ZrSiO4, (001) film, about 8 Å thick, with Se for the outermost O by HSE06@PBE -> calculated E$_{g}$^dir 1.782 eV
zinc monoselenide, (110) facet, 10.0 Å thick film by HSE -> calculated E$_{g}$^dir 2.943 eV; vs measured: bulk ZnSe (zincblende, F-43m): band gap = 2.82 eV (direct)